First-principles data

We ran DFT-PBE on ordered Sn0.25Si0.75O2 (space group Imm2) and found that its cell volume per atom is 9 Å^3/atom.
We ran DFT-PBE on ScInAl2N4 (space group Pm) (+3.6% uniaxial strain along [010]) and found that its cell volume per atom is 13 Å^3/atom.